Computed values

Nb2Cr2C3 (C2/m, no. 12) was studied in r2SCAN, where its formation energy equals -0.38 eV/atom.
Within B3LYP, La16Bi15ScO48 (R3) is found to have a V/N of 18.3 A^3/atom.